Computed values

crystal, symmetry, system, theory, remark, result
GeMo3Nb3Sn, "R3, rhombohedral", "neutral antisite Ge on the Sn sublattice (Ge_{Sn}), 32-atom simulation cell", DFT (r2SCAN), -, electronic DOS in a window of about ±0.4 eV centered on the Fermi energy 0.435 states/eV per atom
GeSc5Se5, "C2/m, monoclinic", -, HSE03, -, electronic DOS in a window of about ±0.4 eV centered on the Fermi energy 0.209 states/eV per atom
Pd3Ti, "I4/mmm, tetragonal", "neutral vacant Ti site (Va_{Ti}), 32-atom simulation cell", DFT (r2SCAN), -, electronic DOS in a window of about ±0.4 eV centered on the Fermi energy 0.689 states/eV per atom
Ti7WC6N2, Pm, "Mo substituting for Ti (site 1 of 7), 1 in 14", DFT (r2SCAN), -, electronic DOS in a window of about ±0.4 eV centered on the Fermi energy 0.325 states/eV per atom
CrMn2Si, P4/mmm, "neutral Cr-on-Mn antisite, 32-atom cell", optB86b-vdW, -, electronic DOS in a window of about ±0.4 eV centered on the Fermi energy 0.796 states/eV per atom
Nb3Mn8Si, P3m1, "neutral Mn vacancy (next to 6 Mn), 36-atom cell", DFT (r2SCAN), doubtful, electronic DOS in a window of about ±0.4 eV centered on the Fermi energy 0.856 states/eV per atom; DOS spin polarization near EF -14.84 %; net spin magnetic moment per cell 28.47 μB; largest local magnetic moment (spin contribution) 3.144 μB
Nb2WMo4, R3m, "V substituting for Mo (next to 4 Mo and 4 Nb), 1 in 16", BEEF-vdW, -, electronic DOS in a window of about ±0.4 eV centered on the Fermi energy 0.560 states/eV per atom
Ca2Ge3MgZn4, "P-4m2, tetragonal", -, GAM, -, electronic DOS in a window of about ±0.4 eV centered on the Fermi energy 0.249 states/eV per atom
CaFeIrP2, "I-4m2, tetragonal", "neutral vacant P site (Va_{P}), 25-atom simulation cell", DFT (r2SCAN), -, electronic DOS in a window of about ±0.4 eV centered on the Fermi energy 0.434 states/eV per atom
Sb5Sc8Sn, "I-4, tetragonal", -, DFT (r2SCAN), -, electronic DOS in a window of about ±0.4 eV centered on the Fermi energy 0.922 states/eV per atom
B2 CoAl, Pm-3m, "Ge substituting for Al, 1 in 16", DFT (r2SCAN), -, electronic DOS in a window of about ±0.4 eV centered on the Fermi energy 0.529 states/eV per atom
NbO8TaTiV, "Pmm2, orthorhombic", -, DFT (r2SCAN), -, electronic DOS in a window of about ±0.4 eV centered on the Fermi energy 0.265 states/eV per atom; DOS spin polarization near EF 54.28 %; largest local magnetic moment (spin contribution) 1.805 μB
Al5FeRu4, "P4/mmm, tetragonal", -, r2SCAN+rVV10, -, electronic DOS in a window of about ±0.4 eV centered on the Fermi energy 0.591 states/eV per atom; DOS spin polarization near EF -14.15 %; largest local magnetic moment (spin contribution) 2.421 μB
Ge4Ni4Zr3, "Immm, orthorhombic", -, SG4, -, electronic DOS in a window of about ±0.4 eV centered on the Fermi energy 0.441 states/eV per atom
Fe7Ni, I4/mmm, "Mn substituting for Fe (site 2 of 3), 1 in 28", DFT (r2SCAN), -, electronic DOS in a window of about ±0.4 eV centered on the Fermi energy 0.547 states/eV per atom; DOS spin polarization near EF -51.70 %; net spin magnetic moment per cell 80.04 μB; largest local magnetic moment (spin contribution) 3.277 μB
Ba2Ga3Si, "P-6m2, hexagonal", "Sb atom occupying a Si lattice site (Sb_{Si}), substituted fraction x = 1/4", DFT (r2SCAN), -, electronic DOS in a window of about ±0.4 eV centered on the Fermi energy 0.453 states/eV per atom
ScIBr, P21/m, -, rVV10, -, electronic DOS in a window of about ±0.4 eV centered on the Fermi energy 0.785 states/eV per atom
In2SeTe, "R-3m, rhombohedral", "S atom occupying a Se lattice site (S_{Se}), substituted fraction x = 1/7", hybrid DFT (HSE06), -, electronic DOS in a window of about ±0.4 eV centered on the Fermi energy 0.418 states/eV per atom
calcium ruthenium trioxide, "P6322, hexagonal", "In atom occupying a Ca lattice site (In_{Ca}), substituted fraction x = 1/6", TPSS, -, electronic DOS in a window of about ±0.4 eV centered on the Fermi energy 0.549 states/eV per atom
Al3Ni13, "Amm2, orthorhombic", "Zn atom occupying an Al lattice site (Zn_{Al}) (next to 2 Al and 10 Ni), substituted fraction x = 1/6", DFT (r2SCAN), -, electronic DOS in a window of about ±0.4 eV centered on the Fermi energy 1.031 states/eV per atom; DOS spin polarization near EF -55.92 %; net spin magnetic moment per cell 12.29 μB; largest local magnetic moment (spin contribution) 0.592 μB
BaIr2BP, I4mm, "neutral B-on-P antisite, 25-atom cell", DFT-PBEsol, -, electronic DOS in a window of about ±0.4 eV centered on the Fermi energy 0.276 states/eV per atom
Ca8CuNi3, "Pm, monoclinic", -, DFT (r2SCAN), -, electronic DOS in a window of about ±0.4 eV centered on the Fermi energy 0.745 states/eV per atom; excess enthalpy over a mechanical mixture of Pnma Ca2Ni and Pnma Ca2Cu -0.365 meV/atom
YbZn2As2, P-3m1, "neutral Yb vacancy, 30-atom cell", DFT-PBEsol, doubtful, electronic DOS in a window of about ±0.4 eV centered on the Fermi energy 2.413 states/eV per atom
NiPtTa5Ti, "Pmm2, orthorhombic", -, DFT-PBEsol, -, electronic DOS in a window of about ±0.4 eV centered on the Fermi energy 0.766 states/eV per atom; Voigt–Reuss–Hill shear modulus 107.6 GPa; modulus of elasticity (Hill average) 277.7 GPa; frequency of the highest optical mode at Γ in the computed cell 346.2 cm⁻¹; excess enthalpy over a mechanical mixture of P-4m2 TiTa5Pt2 and P-4m2 TiTa5Ni2 2.795 meV/atom; polycrystalline Poisson's ratio ν (Hill average) 0.291
C6Si3Ta2Ti, "P3m1, trigonal", "B atom occupying a C lattice site (B_{C}) (site 5 of 6), substituted fraction x = 1/18", hybrid DFT (HSE06), doubtful: the cell isn't fully relaxed, electronic DOS in a window of about ±0.4 eV centered on the Fermi energy 0.217 states/eV per atom
Al2Pd5, "P-1, triclinic", -, DFT (LDA), -, electronic DOS in a window of about ±0.4 eV centered on the Fermi energy 0.403 states/eV per atom
N8Y5Zr3, "R-3m, rhombohedral", "neutral vacant Zr site (Va_{Zr}), 32-atom simulation cell", DFT (r2SCAN), -, electronic DOS in a window of about ±0.4 eV centered on the Fermi energy 0.121 states/eV per atom
AgPt7, "Fm-3m, cubic", "neutral vacant Pt site (Va_{Pt}) (next to 2 Ag and 10 Pt), 32-atom simulation cell", rev-vdW-DF2, -, electronic DOS in a window of about ±0.4 eV centered on the Fermi energy 1.212 states/eV per atom
ruthenium(VI) oxide, "P6322, hexagonal", -, DFT-PBEsol, -, electronic DOS in a window of about ±0.4 eV centered on the Fermi energy 0.441 states/eV per atom
LaScZn2, "P4/mmm, tetragonal", -, DFT (LDA), -, electronic DOS in a window of about ±0.4 eV centered on the Fermi energy 0.941 states/eV per atom
niobium(II) oxide, "Pm-3m, cubic", -, HISS, -, electronic DOS in a window of about ±0.4 eV centered on the Fermi energy 0.198 states/eV per atom
Al11NbTi4, "P4mm, tetragonal", -, DFT-PBEsol, -, electronic DOS in a window of about ±0.4 eV centered on the Fermi energy 0.436 states/eV per atom